reaction Ir(EtCp)(chd)* → Ir(cyclo[C(CHCH3)CHCHCHCH])(chd)* + H* on Ir(111) precovered with 3.7 NH per nm², 1.61 nm² cell, chd: 1,3-cyclohexadiene by harmonic transition-state theory on optB88-vdW//rev-vdW-DF2 (remark: the same calculation in rev-vdW-DF2 missed its lab check on clean surfaces' barriers; the layer has a lower arrangement that the search missed; the search may have missed a lower arrangement of the layer; may be too fast, as any rise to the separated fragments isn't counted) -> log10 of the forward rate coefficient in s⁻¹ at 200 °C 0.1, log10 of the forward rate coefficient in s⁻¹ at 300 °C 2.4, log10 of the forward rate coefficient in s⁻¹ at 400 °C 4.0